Task: estimate the PBEsol result for SnFeH [No. 51].
Answer: net magnetic moment 0.33 μB per atom

Task: estimate the r²SCAN-L result for MoRuCo [P63/mmc] (on the lattice of TaRuCo).
Answer: net magnetic moment 0.00 μB per atom

Task: estimate the EV93 result for TaMnSe5 [No. 11] (-0.75% uniaxial strain parallel to [010]) (remark: not the ground state).
Answer: net magnetic moment 0.53 μB per atom

Task: estimate the HSE06 result for Mg2MnSe3 [Imm2].
Answer: net magnetic moment 0.83 μB per atom

Task: estimate the HSE06 result for Rb2AgRuF6 [Fm-3m] (on the lattice of Rb2KRuF6).
Answer: net magnetic moment 0.10 μB per atom

Task: estimate the r²SCAN result for RuRhCo6 [No. 25] (under biaxial strain of +2% in the (001) plane).
Answer: net magnetic moment 1.46 μB per atom

Q: What does HSE06 give for GdSbO4 [I41/a]?
A: The net magnetic moment is 1.17 μB per atom.

Task: estimate the PBEsol result for Cu2ZnVS4 [No. 82].
Answer: net magnetic moment 0.12 μB per atom

Q: What does optB88-vdW+U give for Mn2GeI6 [No. 12]?
A: The net magnetic moment is 1.11 μB per atom.

Task: estimate the OFR2 result for MnFe5Ga4 [No. 123] (+3.38% shear, axes [100] and [001]).
Answer: net magnetic moment 0.48 μB per atom

Task: estimate the LDA result for W2Fe3Si [No. 194] (120° spin structure).
Answer: net magnetic moment 0.00 μB per atom

Task: estimate the PBEsol result for Cu2MnSbS4 [No. 42] (↑↑ spin arrangement).
Answer: net magnetic moment 0.50 μB per atom

Q: What does LDA give for U2Pt2Sn [No. 127]?
A: The net magnetic moment is 0.67 μB per atom.

Task: estimate the r²SCAN result for FeCoNi2 [No. 139] (under biaxial strain of -2.4% in the (001) plane).
Answer: net magnetic moment 1.46 μB per atom

Q: What does r²SCAN give for LaFeGa3 [No. 107]?
A: The net magnetic moment is 0.54 μB per atom.

Q: What does WC give for C15 PuPt2?
A: The net magnetic moment is 1.72 μB per atom.

Task: estimate the TM result for Co7Pd [No. 187].
Answer: net magnetic moment 1.50 μB per atom

Task: estimate the HSE06 result for TiMnIrRu [P42/mmc].
Answer: net magnetic moment 1.03 μB per atom

Task: estimate the PBEsol result for Y2Co2In [No. 71].
Answer: net magnetic moment 0.08 μB per atom

Q: What does optB88-vdW give for MnNi6Ga [No. 187]?
A: The net magnetic moment is 0.64 μB per atom.

Q: What does HSE06 give for Fe5Pt4Ni [No. 123] (+1.5% uniaxial strain parallel to [001]) (remark: doubtful: the cell isn't fully relaxed)?
A: The net magnetic moment is 1.91 μB per atom.

Q: What does r²SCAN give for CoAu6In2 [No. 12]?
A: The net magnetic moment is 0.21 μB per atom.

Q: What does LDA (VWN) give for PuPt [No. 166] (remark: not the ground state)?
A: The net magnetic moment is 2.07 μB per atom.
In the lab, PuPt (CrB type, Cmcm) shows a saturation moment per atom of 0.1 μB (approximate, magnetization).

Task: estimate the r²SCAN+rVV10 result for BiCrCl6 [C2] (spins up-up-down).
Answer: net magnetic moment 0.12 μB per atom

Q: What does PBEsol+U give for Li3UO4 [No. 47]?
A: The net magnetic moment is 0.12 μB per atom.

Q: What does r²SCAN-L give for SrOsF6 [No. 148]?
A: The net magnetic moment is 0.25 μB per atom.

Task: estimate the N12 result for CmPt2 [No. 227] (external pressure of 6 GPa).
Answer: net magnetic moment 2.29 μB per atom

Task: estimate the optPBE-vdW result for manganese aluminium boride MAB phase [No. 65] (under biaxial strain of +1.2% in the (100) plane).
Answer: net magnetic moment 0.16 μB per atom

Task: estimate the BEEF-vdW result for Ru6Cd5P [No. 71] (external pressure of 5 GPa).
Answer: net magnetic moment 0.23 μB per atom

Q: What does PBEsol give for ReFe2Si [Fm-3m]?
A: The net magnetic moment is 0.65 μB per atom.

Task: estimate the PBEsol result for Y2MnS4 [No. 36] (collinear AFM, moments changing sign from one (001) plane to the next).
Answer: net magnetic moment 0.00 μB per atom

Task: estimate the rMS-RPBEl result for CoRuAgCu [No. 25].
Answer: net magnetic moment 0.63 μB per atom